formula, functional, remark, result
P4/mmm SrNb4O6(001) on P6/mmm SrAg5(0001), r²SCAN+rVV10, -, ideal work of separation 1.18 J m⁻²; shortest interfacial contact distance 2.59 angstrom; contact potential difference Φ(SrNb4O6) − Φ(SrAg5) -0.83 eV
Y3Ge5(011)/InGaN2(100) [wurtzite (11-20)] junction, r²SCAN+rVV10, this method failed a lab check: work of separation, ideal work of separation 2.20 J m⁻²
I-42m V3S(100) on P-3m1 Ti2O(10-10), r²SCAN+rVV10, -, ideal work of separation 4.20 J m⁻²; shortest interfacial contact distance 2.36 angstrom; contact potential difference Φ(V3S) − Φ(Ti2O) -0.15 eV
RuB2(001)/monoclinic ZrO2(110) junction, r²SCAN+rVV10, this method failed a lab check: work of separation, ideal work of separation 2.05 J m⁻²
hexagonal ZnS(0001)A [4H polytype]/SrAgP(0001) junction, r²SCAN+rVV10, -, ideal work of separation 1.65 J m⁻²; shortest interfacial contact distance 2.36 angstrom; interface dipole Δ -0.01 eV
Pb(001) on Pd2Si(10−11) (Fe2P structure), r²SCAN+rVV10, -, ideal work of separation 1.59 J m⁻²; work of adhesion (limited to the metal's work of cohesion) 0.93 J m⁻²; equilibrium contact angle 0 degrees; film–substrate separation 1.71 angstrom
NiAl(110) coating on Ta-ended Ta2N(10−11) (ε-Fe2N type), r²SCAN+rVV10, -, ideal work of separation 4.04 J m⁻²; work of adhesion (limited to the metal's work of cohesion) 4.00 J m⁻²; equilibrium contact angle 0 degrees; film–substrate separation 1.70 angstrom
MgSiAs2(110)/MgGeAs2(110) junction, r²SCAN+rVV10, -, work of separation W_sep 1.64 J m⁻²; shortest interfacial contact distance 2.36 angstrom; interface dipole Δ -0.01 eV